Computed values

With r²SCAN, we obtain for BaPd2Sn2 (space group P21/m) an Im ε_inter at ħω = 3 eV of 5.6 and an Im ε_inter at ħω = 5 eV of 6.5.
With r²SCAN, we obtain for Ti₄AuSi₄ (space group C2/m) a worst-axis resistivity scaling figure of merit ρ0 × λ of 25.7 ×10⁻¹⁶ Ω m².
Calculations on WCrCoIr (space group Pmmm) with r²SCAN yield a W magnetic moment of -0.29 μB, a Cr magnetic moment of 2.05 μB and a Co magnetic moment of -0.92 μB.
Calculations on NbVO₅ (space group P4/nmm) with r²SCAN yield an elastic stiffness C11 of 236 GPa, an elastic stiffness C12 of 64.0 GPa, an elastic stiffness C13 of 54.6 GPa, an elastic stiffness C33 of 100 GPa, an elastic stiffness C44 of 37.5 GPa and an elastic stiffness C66 of 47.0 GPa.
With r²SCAN, we obtain for Bi₁₂O₁₆(AsO₄) (space group I23) a formation energy of -1.30 eV atom⁻¹.
Calculations on C₂₀H₁₉F (space group P-1) with r2SCAN+rVV10 yield a calculated Eg^dir of 3.15 eV.
With r²SCAN, we obtain for Hf₂Zn₃Ga (space group Fmmm) a reflectance trough wavelength of 410 nm and a reflectivity at the dip of 40 %.
With r2SCAN+U shifted to the HSE06 gap, we obtain for Li₈Mn₂Pa₂O₁₁ (space group P1) a refractive index at 589 nm in a direction 3° from the a axis of 1.89, a 589 nm refractive index for polarization 35° off the c-axis of 1.99 and a refractive index at 589 nm for light polarized at 27° to b of 2.02.
Calculations on La2IrSi (space group Amm2) with r²SCAN yield a calculated band gap Eg of 0.00 eV.
With r2SCAN+rVV10, we obtain for Cs₂PdSeS (space group Imm2) a calculated Eg^dir of 1.60 eV.
Calculations on Gd3Fe4AmO12 (space group Pm) with r2SCAN+U shifted to the HSE06 gap yield a n∞ of 2.13, a high-frequency relative permittivity of 4.53, a n at 589 nm of 2.18, a long-wavelength birefringence of 0.029, a birefringence Δn at 589 nm of 0.035 and a reciprocal dispersive power of 29.
Calculations on Ac2NBr3 (space group Ibam) with HSE yield a calculated band gap Eg of 4.22 eV.